First-principles data

At the r2SCAN meta-GGA level, S at the Σ27 (115)[1-10] symmetric tilt grain boundary in fcc Cu (substituting for Cu 0.3 Å from the boundary plane, one solute atom per 1.00 nm²) (remark: this method missed its lab check) shows a segregation energy relative to a substitutional site in bulk Cu (negative = favorable segregation) of -0.31 eV.